Simulation summary

Formula & Space group & Case & Theory & Result \\
\hline
ordered Sn0.5Ge0.5Te & Cm, No. 8 & (010) slab, 12.9 Å film & PET-OMat-S (machine-learned potential) & surface energy 0.21 J/m² \\
PbHgTi4C2 & P-6m2, No. 187 & - & PET-OMAD-S (machine-learned potential) & shear modulus (Hill average) 73.93 GPa; Young's modulus (Hill average) 186.0 GPa; elastic constant C11 256.7 GPa; elastic constant C12 83.40 GPa; elastic constant C13 65.54 GPa; elastic constant C33 216.9 GPa \\